Relaxed structures from a DFT study of In on Si's site near the interface of amorphous SiO2 on amorphous InGaZnO4

They can include metastable forms and reference structures, such as a clean host or a free molecule. Learned potentials proposed many of the starting structures, and made any amorphous part.

A periodic cell (Ga40In41O300Si69Zn40, charge +2, net moment 1 μB), relaxed in HSE06:
490
Lattice="11 11 0 -11 11 0 0 0 26.3236" pbc="T T T"
O -4.107 4.543 0.011
O -6.234 10.3 0.039
Si -1.671 10.054 0.083
Si 9.313 10.083 0.118
O 4.701 10.301 0.15
O -3.363 9.954 0.165
O 7.628 9.948 0.256
O -1.219 11.525 0.388
O -4.276 12.871 0.361
O 6.714 12.886 0.382
O 1.603 7.452 0.504
O 9.759 11.547 0.456
O -6.346 14.736 0.542
O 1.597 18.479 0.547
Zn 0.464 5.793 0.582
Zn -2.123 13.12 0.552
Zn 8.844 13.153 0.572
O 4.655 14.763 0.56
Zn 0.492 16.809 0.633
O 2.181 2.483 0.718
Ga -4.716 11.133 0.724
Ga 6.264 11.156 0.719
O 2.17 13.491 0.723
O -8.861 10.424 0.829
O 2.048 10.41 0.8
In -5.575 5.789 0.942
In 5.411 5.775 0.927
O -1.44 6.029 1.003
O -4.303 7.434 1.129
O 6.702 7.399 1.133
O -1.408 16.991 1.132
O -0.964 20.027 1.147
O -0.982 9.029 1.157
In -2.333 7.579 1.905
Ga 0.954 8.742 1.872
In -2.332 18.603 1.895
Ga 0.964 19.737 1.92
Zn 2.989 3.867 1.977
Zn 3.025 14.866 1.979
O -1.923 14.212 2.131
O -1.926 3.206 2.173
O 1.072 4.724 2.196
In -9.084 11.999 2.202
In 1.873 12.001 2.186
O 1.086 15.725 2.22
O -4.933 10.789 2.493
O 6.051 10.834 2.492
Zn 4.596 9.428 2.644
O 4.322 5.39 2.671
O 4.338 16.42 2.692
O 2.712 8.479 2.816
Zn -6.373 9.393 2.756
Ga -0.297 3.604 2.863
O -8.257 8.474 2.866
Ga -0.3 14.615 2.857
O -0.016 7.491 3.069
O -10.237 10.268 3.137
O 0.732 10.258 3.134
O 0.004 18.513 3.116
O -4.973 13.835 3.212
O 6.009 13.864 3.192
O 0.487 2.022 3.349
O 3.489 10.962 3.31
O 0.435 13.009 3.319
O -7.478 10.941 3.373
O -7.829 13.527 3.436
Zn -3.118 13.454 3.395
O 3.13 13.547 3.45
Zn 7.865 13.486 3.452
Zn 3.68 7.013 3.714
O -2.81 8.56 3.671
O 8.185 8.576 3.652
Zn 7.406 10.319 3.839
Ga -5.448 15.503 3.805
Ga 5.568 15.526 3.816
Zn 3.682 17.999 3.777
O -3.972 5.635 3.946
Zn 0.815 5.914 3.89
Zn -3.576 10.305 3.871
O -3.987 16.608 3.906
Zn 0.813 16.912 3.904
In -5.96 12.211 4.031
In 5.02 12.23 3.988
Ga 2.242 9.86 4.135
O 5.147 8.251 4.182
Ga -8.752 9.853 4.181
O 8.564 11.845 4.243
O -5.842 8.232 4.306
O -2.441 11.858 4.251
O -0.645 4.541 4.479
O -0.642 15.512 4.5
In -0.357 0.621 4.657
In -0.359 11.63 4.674
Zn 6.839 7.421 4.789
In -1.004 8.179 4.768
In -1.042 19.181 4.794
O 2.438 6.174 4.936
Zn -4.129 7.416 4.877
O 2.421 17.148 4.958
Ga -8.454 13.213 5.151
Ga 2.555 13.219 5.175
O -4.816 10.92 5.295
O 6.158 10.931 5.252
In -2.583 15.941 5.335
In -2.578 4.946 5.377
O -9.251 11.567 5.418
O 1.736 11.579 5.407
O -6.232 15.597 5.468
O 4.771 15.597 5.473
O 7.3 14.178 5.605
O -8.39 9.018 5.739
O 2.693 9.049 5.685
O -0.422 9.846 5.732
O -3.731 14.196 5.678
O -0.455 20.854 5.747
O -2.353 6.959 5.838
O -2.422 17.953 5.81
Zn 5.032 9.378 5.898
O -6.751 12.906 5.931
O 4.253 12.895 5.901
Zn -5.915 9.326 6.008
O 0.246 7.026 6.093
O 0.174 18.014 6.124
O 1.838 3.594 6.168
O -0.903 1.871 6.301
Zn -0.131 3.661 6.291
Ga 3.131 4.963 6.265
In 7.909 12.245 6.348
O -0.918 12.863 6.338
O 1.863 14.565 6.283
Ga 3.157 15.985 6.299
In -3.099 12.262 6.374
Zn -0.147 14.655 6.354
Ga 1.962 7.548 6.474
Ga 1.878 18.524 6.528
Ga -5.389 14.502 6.748
Ga 5.665 14.539 6.747
O 6.182 7.979 6.849
O -4.731 7.969 6.991
In 2.011 10.503 7.249
O -1.531 4.785 7.284
In -9.018 10.494 7.264
O -1.614 15.789 7.282
O 3.195 6.447 7.394
Ga -0.967 6.634 7.467
O -2.8 10.53 7.473
O 8.12 10.498 7.452
O 2.981 17.381 7.464
Ga -1.021 17.623 7.509
Zn -0.938 9.822 7.598
O -6.752 10.161 7.582
O 4.259 10.181 7.556
Ga 4.507 12.003 7.631
O 6.136 12.855 7.618
Zn -1.012 20.848 7.617
O -4.396 4.921 7.693
Ga -6.515 11.978 7.662
O -4.902 12.846 7.675
O -4.588 15.874 7.841
O 3.909 3.918 7.894
Ga 7.472 8.812 7.862
Ga -3.435 8.864 7.924
O 3.998 14.898 7.903
Zn 5.246 6.67 7.978
O 1.614 8.613 8.127
O 2.749 12.272 8.193
O 1.594 19.63 8.217
Zn -0.626 1.681 8.306
O -1.748 8.123 8.268
O -8.257 12.258 8.258
O -1.83 19.119 8.252
Zn -5.268 6.632 8.406
O -10.701 10.99 8.444
Zn -0.667 12.646 8.357
Ga 2.377 14.035 8.431
O 0.326 10.979 8.467
O -2.554 13.231 8.508
O 8.492 13.228 8.462
Ga 2.409 3.025 8.564
Ga -3.015 4.037 8.601
Ga -3.079 15.037 8.611
O 0.413 6.137 8.727
O 0.536 14.257 8.73
O 0.58 3.251 8.769
O 0.344 17.173 8.789
In 2.251 7.009 9.387
Ga 6.831 12.484 9.416
In 2.299 17.962 9.403
O -6.635 7.637 9.511
O 4.338 7.689 9.462
Ga -4.21 12.496 9.468
O 6.802 9.093 9.571
O -4.13 9.152 9.624
Ga -0.203 4.692 9.654
In -6.238 9.61 9.721
In 4.737 9.67 9.69
O -5.976 11.694 9.743
O 5.04 11.743 9.694
Ga -0.229 15.682 9.65
Zn 4.825 15.078 9.812
Zn -6.078 15.276 9.754
O -2.036 4.921 9.924
O 6.635 14.312 9.934
O -2.064 15.913 9.893
Zn 0.893 9.698 10.003
Zn 0.915 20.615 9.961
O -4.399 14.27 10.09
O 3.096 14.045 10.237
O -7.811 14.048 10.313
O -4.69 6.15 10.432
O 3.454 5.635 10.531
O 3.493 16.569 10.584
O -4.769 17.014 10.594
O 2.819 10.154 10.715
O -8.126 10.1 10.795
O 10.251 10.26 10.78
In 8.307 9.606 10.857
O -0.736 10.39 10.87
O 7.703 11.707 10.863
In -2.674 9.707 10.963
O -3.428 11.739 10.972
In -7.828 12.114 10.956
In 3.14 12.148 10.969
O 1.357 8.03 11.088
O 1.394 18.99 11.11
Ga -3.053 5.861 11.218
Ga 4.75 6.851 11.217
Ga -3.047 16.872 11.157
O 0.559 4.994 11.31
Ga -6.206 6.728 11.321
O 0.515 15.963 11.324
O -1.21 2.532 11.403
Zn 2.425 4.322 11.546
O -1.26 13.509 11.484
Zn 2.362 15.292 11.529
O -2.016 18.305 11.639
Ga -0.517 0.852 11.679
O -2.036 7.311 11.702
In 7.763 13.708 11.789
O 1.236 1.398 11.871
Ga -0.422 11.914 11.89
In -3.279 13.647 11.916
O 4.729 8.577 12.017
O 1.278 12.604 11.993
O -6.232 8.475 12.087
O 5.753 13.487 12.346
In 0.144 17.882 12.336
In 0.125 6.922 12.355
Zn -0.304 3.805 12.616
O -3.403 4.661 12.575
Zn -0.438 14.835 12.639
O -3.231 15.676 12.566
In -8.3 8.893 12.699
In 2.679 8.979 12.702
O 7.547 9.448 12.799
O -3.466 9.51 12.879
O -5.25 13.72 12.925
O 4.526 5.912 13.039
O 3.622 12.122 13.031
O -7.394 12.21 13.082
O 4.575 16.714 13.084
O 9.924 11.026 13.332
O 2.477 4.282 13.449
O 2.203 17.875 13.408
O 2.157 6.976 13.465
Ga 5.745 9.196 13.511
O -1.076 11.043 13.452
Si 5.125 12.535 13.523
O 2.456 15.186 13.463
Zn -2.485 18.888 13.511
O -0.718 5.471 13.633
Zn -2.493 7.908 13.574
Ga -5.247 9.176 13.561
Zn 7.893 11.225 13.593
O -0.599 8.396 13.715
O 5.927 11.123 13.691
In -4.965 15.637 13.651
O -0.727 16.505 13.675
O -0.581 19.372 13.674
O -9.652 10.183 13.8
O 1.368 10.164 13.765
O -5.095 11.189 13.804
Zn -3.087 11.207 13.801
Si -5.975 12.537 13.783
Si 3.088 5.711 13.862
In -9.353 12.446 13.925
In 5.962 15.216 13.88
Si 3.131 16.629 13.909
In 1.938 13.06 13.987
O 8.219 13.091 13.966
O -0.142 2.602 14.112
O -2.758 13.091 14.07
Si -0.219 20.87 14.122
Si -0.155 9.88 14.172
O -0.121 13.676 14.172
O 6.646 7.688 14.371
O -4.338 7.778 14.474
O -6.919 9.23 14.518
O 4.094 9.214 14.51
O 5.093 13.543 14.754
Si -1.54 2.511 14.941
Si -1.499 13.536 15.013
Si -1.216 5.425 15.164
O -6.249 13.24 15.243
Si -1.202 16.448 15.213
O 3.562 5.629 15.446
O -2.325 6.611 15.38
O -2.339 17.619 15.424
O -1.873 3.995 15.504
O -4.628 5.281 15.518
O -4.631 16.252 15.515
O 3.433 16.646 15.499
Si -3.965 6.696 15.64
O -1.861 15.021 15.575
Si -3.974 17.703 15.614
O -0.6 10.013 15.742
O -0.711 21.015 15.666
O -9.145 12.704 15.882
O 2.136 12.973 15.952
O 0.044 5.681 16.127
Si -6.934 9.571 16.113
Si 4.043 9.657 16.077
O -1.334 1.511 16.19
O -1.282 12.524 16.249
O 0.058 16.726 16.157
O -5.634 10.513 16.388
O 5.386 10.49 16.373
O 2.747 10.48 16.526
O -3.076 10.706 16.508
O -8.294 10.302 16.558
O 7.871 10.715 16.595
Si -1.466 10.982 16.69
Si 9.465 10.985 16.668
Si -6.162 13.249 16.851
Si 3.6 5.149 16.955
O 6.641 7.355 17.034
O 4.155 8.347 17.032
O 4.362 14.7 17.043
Si 3.603 16.098 17.019
O -4.269 7.314 17.099
O -6.718 8.307 17.053
Si -8.657 11.799 17.085
Si 2.479 11.979 17.134
Si -4.446 11.098 17.296
Si 6.485 11.171 17.32
O -4.702 12.726 17.328
O 6.288 12.77 17.383
O -6.471 14.802 17.375
O 2.125 4.935 17.524
Si 0.58 5.479 17.618
O 2.105 15.97 17.641
O -7.258 12.416 17.661
Si 0.598 16.541 17.654
Si -5.675 7.407 17.896
Si 5.271 7.552 17.856
Si 4.945 13.514 17.937
O 4.494 6.086 18.011
O 3.786 12.389 18.015
O 4.508 17.03 18
O 9.976 10.716 18.164
O -1.063 10.755 18.225
O 1.266 11.923 18.192
O 0.579 6.932 18.314
O -9.659 11.796 18.331
O 0.582 18.023 18.305
O -0.345 4.462 18.453
O -0.402 15.581 18.496
O -4.475 10.543 18.799
O 6.401 10.607 18.837
Si -0.069 0.64 19.087
Si -0.061 11.735 19.053
O -0.913 13.096 19.238
O -0.873 2.023 19.264
O -5.236 8.062 19.317
O 5.732 8.126 19.277
O 5.343 14.096 19.399
In -6.223 15.503 19.574
O 2.616 19.117 19.617
O 2.54 7.892 19.748
Si -0.648 14.591 19.746
Si 1.18 18.379 19.747
Si -0.605 3.526 19.752
Si 1.004 7.363 19.802
Si -5.108 9.567 19.922
Si 5.785 9.625 19.95
O 2.993 4.602 20.325
O 4.228 9.881 20.308
O -6.63 9.955 20.326
O 0.083 8.556 20.372
O -10.782 10.99 20.52
O 0.324 11.144 20.495
O 3.114 14.962 20.451
O 1.387 17.016 20.568
O 0.195 19.369 20.552
O 0.711 3.483 20.671
O -1.847 4.062 20.659
O -5.466 13.692 20.673
O 0.644 14.527 20.695
Si 4.701 14.844 20.66
O -1.902 15.085 20.669
O 0.863 6.096 20.786
Si 3.275 8.733 20.93
Si -7.652 8.831 20.877
O 5.231 16.366 20.851
O -5.279 16.652 20.87
Si 1.646 4.712 21.123
Si 1.786 15.561 21.108
O -4.259 9.707 21.276
O 6.595 9.722 21.327
Si 0.581 9.785 21.31
Si 0.624 20.699 21.381
O 2.122 9.524 21.733
O -8.792 9.607 21.715
O 4.072 7.65 21.834
O -6.926 7.672 21.755
O -5.869 13.975 21.883
O 4.986 14.018 22.013
Si -5.984 6.396 22.074
Si 5.085 6.412 22.128
Si -2.144 3.956 22.245
Si -2.145 14.983 22.262
O -4.512 6.925 22.423
O 7.56 14.05 22.514
O -3.353 13.936 22.558
O 1.842 4.694 22.72
O -0.212 9.855 22.691
O 1.928 15.716 22.702
O -2.111 8.04 22.819
Si -4.247 10.283 22.798
Si 6.763 10.39 22.813
O -2.112 19.037 22.837
O -0.129 20.763 22.783
O -2.412 5.412 22.947
O 6.373 7.046 22.862
O -4.934 11.765 22.857
O 6.104 11.86 22.858
O -2.54 16.409 22.925
O -0.825 3.407 22.994
O 8.368 10.605 22.987
Si 6.134 13.454 22.986
O -0.8 14.509 23.005
O -2.692 10.584 23.142
Si -4.728 13.319 23.061
O 4.359 5.398 23.196
Si -3.122 6.85 23.195
O 4.373 16.559 23.328
Si -3.108 17.873 23.313
Si -1.571 9.457 23.408
Si 9.431 9.471 23.399
Si 2.924 5.003 23.854
O -4.932 9.318 23.858
Si 2.936 16.041 23.905
O 6.159 9.511 23.998
O -5.22 13.865 24.477
O 5.8 13.915 24.505
Si -0.424 3.442 24.566
Si -0.41 14.469 24.58
O 2.983 3.639 24.749
O 2.459 6.309 24.71
O 0.728 2.345 24.837
O -3.385 6.882 24.805
O 0.741 13.368 24.82
O 2.984 14.668 24.779
O 2.389 17.314 24.761
O -3.181 17.919 24.941
O -1.294 9.377 24.984
O -1.374 20.453 24.988
O -8.153 9.062 25.089
O 2.86 9.061 25.084
O -8.024 11.891 25.114
O 2.969 11.893 25.132
O -0.096 4.928 25.17
O -0.095 15.936 25.23
O -1.861 3.181 25.312
O -1.854 14.174 25.302
Si 2.243 2.34 25.422
Si 2.251 13.351 25.428
In -4.777 8.404 25.644
In 6.284 8.393 25.649
In -2.281 5.259 25.657
Si 2.805 7.544 25.697
Si 2.785 18.556 25.726
In -2.243 16.231 25.787
Si -7.834 10.456 25.898
Si 3.134 10.452 25.913
Si -5.049 14.195 26.077
Si 5.956 14.217 26.083
O -6.66 7.266 26.197
O 4.365 7.266 26.178
O -4.127 15.533 26.276

A periodic cell (Ga40In41O300Si69Zn40, charge +1), relaxed in HSE06:
490
Lattice="11 11 0 -11 11 0 0 0 26.3236" pbc="T T T"
O -4.115 4.526 0.012
O -6.261 10.3 0.05
Si -1.689 10.049 0.078
Si 9.3 10.086 0.127
O -3.381 9.959 0.165
O 4.637 10.315 0.201
O 7.623 9.902 0.279
O -4.295 12.879 0.336
O -1.225 11.515 0.388
O 6.691 12.862 0.365
O 1.575 7.469 0.528
O 9.721 11.544 0.522
Zn -2.159 13.094 0.524
O -6.363 14.72 0.531
O 4.642 14.753 0.544
O 1.603 18.474 0.541
Zn 0.449 5.796 0.576
Zn 8.813 13.157 0.574
Zn 0.484 16.822 0.642
O 2.15 2.473 0.734
Ga -4.738 11.145 0.705
Ga 6.249 11.12 0.693
O 2.133 13.505 0.702
O -8.89 10.408 0.829
O 1.991 10.422 0.799
In -5.585 5.785 0.918
In 5.36 5.754 0.889
O -1.456 6.029 0.995
O -4.314 7.432 1.108
O 6.668 7.369 1.075
O -0.959 20.007 1.122
O -1.005 9.027 1.159
O -1.41 16.974 1.213
In -2.38 18.622 1.843
In -2.353 7.575 1.903
Ga 0.926 8.755 1.875
Ga 0.974 19.747 1.902
Zn 2.978 3.858 1.972
Zn 3.015 14.866 1.959
O -1.937 14.208 2.1
O -1.935 3.215 2.173
O 1.062 4.728 2.194
In -9.097 11.993 2.209
In 1.85 12.015 2.176
O 1.084 15.723 2.217
O -4.94 10.803 2.482
O 6.045 10.837 2.481
Zn 4.571 9.441 2.601
O 4.303 5.392 2.662
Zn -6.373 9.403 2.744
O 4.337 16.424 2.677
O 2.697 8.489 2.816
Ga -0.319 14.623 2.837
Ga -0.305 3.607 2.862
O -8.241 8.483 2.853
O -0.029 7.494 3.076
O -10.239 10.273 3.137
O 0.713 10.263 3.144
O 0.051 18.53 3.12
O -4.981 13.839 3.214
O 6.005 13.869 3.186
O 3.473 10.972 3.297
O 0.416 13.018 3.312
O 0.481 2.029 3.359
O -7.486 10.946 3.376
O -7.835 13.53 3.441
Zn -3.128 13.455 3.369
O 3.117 13.552 3.435
Zn 7.86 13.489 3.452
O 8.178 8.578 3.618
Zn 3.672 7.023 3.706
O -2.82 8.565 3.668
Zn 7.401 10.323 3.82
Ga -5.465 15.508 3.796
Ga 5.565 15.533 3.805
Zn 3.683 18.003 3.767
O -3.975 5.641 3.944
Zn 0.814 5.918 3.884
Zn -3.583 10.313 3.857
O -4.005 16.61 3.898
Zn 0.819 16.911 3.891
In -5.969 12.217 4.032
In 5.015 12.228 3.968
Ga 2.234 9.868 4.132
O 5.14 8.265 4.165
Ga -8.754 9.845 4.176
O 8.558 11.848 4.24
O -2.45 11.868 4.243
O -5.844 8.24 4.305
O -0.649 4.547 4.479
O -0.656 15.516 4.486
In -0.363 0.619 4.657
In -0.368 11.633 4.667
Zn 6.831 7.428 4.766
In -1.012 8.183 4.772
In -1.047 19.173 4.764
O 2.433 6.183 4.937
Zn -4.133 7.422 4.876
O 2.423 17.15 4.951
O 6.158 10.936 5.243
Ga -8.464 13.213 5.155
Ga 2.55 13.22 5.162
O -4.817 10.925 5.29
In -2.595 15.948 5.324
In -2.58 4.952 5.375
O -9.26 11.567 5.427
O 1.727 11.583 5.401
O -6.242 15.596 5.466
O 4.77 15.6 5.467
O 7.302 14.182 5.601
O -8.402 9.016 5.737
O 2.677 9.055 5.685
O -0.443 9.854 5.736
O -3.739 14.204 5.683
O -0.484 20.848 5.733
O -2.361 6.964 5.839
O -2.435 17.962 5.785
Zn 5.035 9.381 5.886
O -6.763 12.902 5.937
O 4.249 12.893 5.884
Zn -5.913 9.332 6.006
O 0.242 7.035 6.104
O 0.165 18.013 6.116
O 1.831 3.598 6.166
O -0.909 1.872 6.301
Zn -0.137 3.662 6.288
Ga 3.124 4.966 6.266
In 7.903 12.242 6.34
O -0.922 12.867 6.332
O 1.857 14.567 6.27
Zn -0.156 14.66 6.335
Ga 3.153 15.983 6.291
In -3.105 12.267 6.367
Ga 1.959 7.551 6.48
Ga 1.869 18.519 6.522
Ga -5.394 14.506 6.75
Ga 5.667 14.543 6.738
O 6.175 7.983 6.851
O -4.732 7.975 6.993
In 2.002 10.504 7.246
O -1.533 4.789 7.284
In -9.016 10.491 7.268
O -1.62 15.796 7.273
O 3.191 6.448 7.399
Ga -0.964 6.635 7.479
O 4.259 10.18 7.545
O -2.812 10.54 7.483
O 8.11 10.504 7.46
O 2.967 17.374 7.46
Ga -1.022 17.624 7.504
Zn -0.948 9.831 7.604
O -6.758 10.16 7.578
Ga 4.505 12.003 7.614
O 6.131 12.859 7.607
Zn -1.02 20.846 7.604
O -4.396 4.92 7.693
Ga -6.519 11.977 7.669
O -4.906 12.848 7.671
O -4.594 15.879 7.845
O 3.905 3.919 7.899
Ga 7.467 8.813 7.862
Ga -3.436 8.867 7.929
O 3.995 14.894 7.895
Zn 5.249 6.67 7.985
O 1.621 8.615 8.14
O 2.748 12.272 8.178
O -1.835 19.117 8.241
O 1.59 19.626 8.216
Zn -0.629 1.678 8.304
O -1.748 8.126 8.271
O -8.26 12.257 8.277
Zn -5.258 6.631 8.406
O -10.709 10.983 8.44
Zn -0.668 12.652 8.351
Ga 2.376 14.032 8.428
O 0.323 10.983 8.47
O -2.554 13.237 8.498
O 8.489 13.229 8.459
Ga 2.409 3.029 8.578
Ga -3.012 4.037 8.602
Ga -3.085 15.04 8.612
O 0.415 6.136 8.741
O 0.537 14.259 8.727
O 0.579 3.248 8.774
O 0.341 17.175 8.788
In 2.26 7.004 9.399
Ga 6.829 12.484 9.406
In 2.301 17.958 9.4
O -6.632 7.627 9.5
O 4.345 7.682 9.476
Ga -4.206 12.494 9.457
O -4.125 9.14 9.634
O 6.802 9.09 9.575
Ga -0.228 15.683 9.648
Ga -0.193 4.688 9.669
In -6.233 9.6 9.728
In 4.736 9.667 9.677
O -5.973 11.686 9.733
O 5.04 11.741 9.683
Zn 4.823 15.07 9.803
Zn -6.076 15.274 9.768
O -2.029 4.912 9.928
O 6.633 14.309 9.934
O -2.063 15.912 9.892
Zn 0.905 9.69 10.01
Zn 0.907 20.605 9.96
O -4.395 14.265 10.086
O 3.097 14.035 10.234
O -7.812 14.051 10.327
O -4.676 6.149 10.432
O 3.463 5.632 10.55
O 3.498 16.559 10.579
O -4.763 17.01 10.607
O 2.83 10.147 10.711
O -8.127 10.087 10.784
O 10.248 10.254 10.788
In 8.297 9.614 10.871
O -0.723 10.377 10.879
O -3.421 11.729 10.95
O 7.7 11.706 10.851
In -7.836 12.104 10.938
In -2.667 9.706 10.971
In 3.151 12.139 10.973
O 1.375 8.022 11.105
O 1.394 18.98 11.11
Ga -3.042 5.853 11.225
Ga 4.759 6.846 11.244
Ga -3.044 16.857 11.172
O 0.576 4.98 11.324
Ga -6.198 6.715 11.316
O 0.518 15.955 11.322
O -1.207 2.522 11.411
O -1.253 13.49 11.486
Zn 2.364 15.282 11.528
Zn 2.451 4.324 11.59
Ga -0.512 0.843 11.695
O -2.012 7.289 11.713
O -2.016 18.294 11.653
In 7.768 13.691 11.792
O 1.239 1.389 11.875
Ga -0.412 11.9 11.902
In -3.274 13.619 11.919
O 4.739 8.572 12.043
O 1.289 12.591 11.996
O -6.218 8.467 12.066
In 0.144 17.876 12.341
In 0.155 6.908 12.378
O 5.765 13.459 12.355
Zn -0.3 3.797 12.626
O -3.397 4.646 12.573
Zn -0.436 14.825 12.637
O -3.227 15.648 12.567
In -8.292 8.883 12.697
In 2.699 8.964 12.727
O 7.551 9.457 12.816
O -3.437 9.492 12.891
O -5.244 13.692 12.907
O 3.634 12.097 13.033
O 4.548 5.906 13.066
O -7.389 12.173 13.052
O 4.582 16.7 13.079
O 9.925 11.019 13.346
O 2.21 17.858 13.402
O 2.51 4.283 13.49
O 2.182 6.967 13.49
Ga -5.232 9.155 13.549
Ga 5.753 9.185 13.547
O -1.063 11.028 13.467
Si 5.13 12.52 13.539
O 2.464 15.168 13.461
Zn -2.482 18.886 13.522
Zn -2.47 7.888 13.579
Zn 7.901 11.224 13.648
O -0.689 5.463 13.655
O -0.575 8.387 13.728
O 5.936 11.116 13.745
In -4.96 15.601 13.665
O -0.724 16.494 13.671
O -0.577 19.365 13.685
O -9.649 10.171 13.795
O 1.388 10.163 13.769
O -5.085 11.154 13.765
Si -5.97 12.5 13.758
Si 3.12 5.713 13.922
Zn -3.076 11.175 13.867
In -9.332 12.435 13.928
In 5.969 15.205 13.88
Si 3.138 16.613 13.907
In 1.946 13.036 13.992
O 8.23 13.102 13.985
O -0.129 2.59 14.111
O -2.748 13.072 14.071
Si -0.213 20.863 14.134
Si -0.133 9.871 14.183
O -0.111 13.665 14.167
O 6.668 7.691 14.396
O -4.335 7.747 14.459
O -6.914 9.189 14.493
O 4.11 9.188 14.551
O 5.078 13.546 14.754
Si -1.519 2.516 14.954
Si -1.489 13.525 15.012
Si -1.179 5.436 15.191
O -6.255 13.174 15.21
Si -1.192 16.44 15.213
O -2.312 6.608 15.38
O -2.32 17.613 15.436
O -1.822 4 15.533
O -4.603 5.257 15.521
O 3.594 5.655 15.5
O -4.594 16.235 15.51
O 3.446 16.626 15.494
Si -3.953 6.679 15.636
O -1.845 15.01 15.572
Si -3.958 17.689 15.633
O -0.704 21.011 15.679
O -0.559 10.006 15.757
O -9.17 12.653 15.89
O 2.131 12.904 15.955
Si -6.924 9.525 16.092
Si 4.056 9.594 16.13
O 0.078 16.719 16.143
O -1.325 1.509 16.197
O 0.069 5.742 16.153
O -1.266 12.511 16.242
O -5.601 10.432 16.348
O 5.398 10.427 16.442
O -3.056 10.679 16.448
O -8.284 10.257 16.527
O 2.759 10.421 16.574
O 7.881 10.714 16.609
Si -1.453 10.971 16.685
Si 9.477 10.986 16.681
Si -6.151 13.229 16.825
Si 3.657 5.11 17.01
O -6.726 8.256 17.032
O 4.345 14.671 17.041
Si 3.609 16.083 17.019
O -4.263 7.302 17.091
O 6.657 7.328 17.056
O 4.161 8.272 17.066
Si -8.631 11.752 17.076
Si 2.474 11.927 17.154
Si -4.433 11.064 17.253
O -4.679 12.681 17.251
O -6.467 14.754 17.279
Si 6.498 11.147 17.358
O 6.271 12.744 17.392
O 2.152 4.927 17.529
Si 0.639 5.519 17.634
O -7.222 12.348 17.62
O 2.111 15.972 17.64
Si 0.606 16.551 17.646
Si -5.669 7.389 17.893
Si 5.288 7.488 17.9
Si 4.93 13.491 17.944
O 3.773 12.366 18.032
O 4.531 17 17.997
O 4.567 6.011 18.089
O 9.984 10.734 18.18
O -1.091 10.763 18.231
O 1.256 11.878 18.208
O 0.678 6.963 18.349
O -9.616 11.73 18.337
O 0.6 18.039 18.283
O -0.327 4.519 18.451
O -0.407 15.614 18.494
O -4.443 10.506 18.754
O 6.452 10.614 18.888
Si -0.032 0.647 19.087
Si -0.091 11.753 19.053
O -0.788 2.057 19.241
O -0.92 13.13 19.184
O -5.236 8.057 19.308
O 5.754 8.133 19.29
O 5.327 14.092 19.399
O 2.629 19.113 19.609
Si -0.54 3.562 19.739
Si -0.676 14.613 19.734
Si 1.187 18.389 19.731
Si 1.036 7.4 19.854
O 2.583 7.9 19.885
Si -5.096 9.574 19.903
In -6.125 15.494 19.925
Si 5.811 9.615 19.977
O 2.999 4.921 20.325
O 4.262 9.909 20.332
O -6.623 9.959 20.29
O 0.123 8.631 20.356
O 3.087 14.959 20.43
O -10.784 11.01 20.534
O 0.254 11.213 20.526
O -5.515 13.663 20.545
O 0.202 19.386 20.526
O 0.794 3.546 20.633
O -1.797 4.061 20.649
Si 4.674 14.858 20.645
O -1.933 15.095 20.645
O 1.376 17.024 20.555
O 0.613 14.538 20.69
O 5.196 16.384 20.826
O 0.781 6.162 20.856
Si -7.64 8.845 20.86
O 5.743 5.896 21.05
Si 3.291 8.814 21.022
Si 1.659 4.813 21.133
Si 1.763 15.565 21.093
O -4.26 9.714 21.263
Si 0.576 9.855 21.32
O 6.603 9.679 21.373
Si 0.632 20.706 21.371
O -8.785 9.614 21.698
O 2.127 9.667 21.741
O -6.918 7.694 21.754
O -5.998 13.979 21.903
O 4.078 7.824 22.04
O 4.962 14.059 22.012
Si -5.989 6.407 22.06
Si -2.127 3.964 22.226
Si -2.222 15.009 22.236
Si 5.061 6.552 22.32
O -4.505 6.906 22.402
O 7.548 14.093 22.477
O -3.407 13.975 22.559
O 1.824 4.707 22.731
O -0.208 9.856 22.708
O 1.92 15.72 22.686
O -2.11 8.042 22.808
Si -4.254 10.327 22.779
Si 6.783 10.439 22.813
O -4.931 11.79 22.839
O 6.107 11.899 22.771
O -2.617 16.471 22.828
O -2.18 19.1 22.836
O -0.124 20.745 22.773
O -2.384 5.42 22.933
Si -4.86 13.385 22.939
O -0.83 3.385 22.991
O 8.389 10.671 22.957
Si 6.13 13.485 22.956
O -0.858 14.59 23
O -2.688 10.592 23.123
Si -3.116 6.849 23.177
O 6.306 7.112 23.226
O 4.301 5.481 23.298
O 4.366 16.572 23.316
Si -1.582 9.463 23.4
Si 9.424 9.517 23.386
Si -3.091 17.895 23.378
O -4.92 9.333 23.84
Si 2.867 5.023 23.893
Si 2.93 16.045 23.887
O 6.193 9.67 24.084
O -5.283 13.857 24.439
O 5.805 13.913 24.487
Si -0.45 3.42 24.566
Si -0.435 14.495 24.559
O 2.356 6.317 24.749
O 2.375 17.316 24.743
O 2.918 3.661 24.789
O -3.393 6.871 24.787
O 0.726 13.393 24.769
O 2.978 14.672 24.764
O 0.693 2.317 24.855
O -1.321 9.366 24.982
O -2.989 17.938 25.003
O -1.375 20.53 24.974
O -8.167 9.062 25.082
O 2.819 9.072 25.092
O -8.052 11.89 25.129
O 2.934 11.897 25.128
O -0.123 4.903 25.178
O -1.895 3.163 25.299
O -1.859 14.171 25.305
O -0.109 15.942 25.254
Si 2.21 2.336 25.435
Si 2.223 13.362 25.406
In -2.294 5.252 25.648
In 6.303 8.323 25.559
In -4.774 8.409 25.615
Si 2.762 7.556 25.706
Si 2.78 18.553 25.709
Si -7.856 10.453 25.899
Si 3.092 10.462 25.923
In -2.244 16.187 25.876
Si -5.083 14.187 26.011
O 4.33 7.262 26.149
Si 5.946 14.202 26.071
O -6.662 7.262 26.169
O -4.171 15.54 26.218
